- InGaZnO₄ in a low-density amorphous state at 4.75 g/cm³, O atom (neighbours In at 2.07 Å (which has 5 O), In at 2.18 Å (4 O), In at 2.25 Å (5 O), In at 2.44 Å (6 O); 3.7 Å from the defect) at interstitial H (charge -1; as H on metal; nearest metals In at 1.7 Å, Zn at 3.2 Å, Ga at 3.4 Å, Ga at 3.7 Å and Zn at 3.8 Å): HSE06 on r²SCAN geometries (remark: such values missed their lab check; a learned potential made the glass; usually not the lowest form at this charge) ¹⁷O quadrupole coupling C_Q (eQV_zz/h) -2.61 MHz, asymmetry parameter η of the electric field gradient tensor 0.37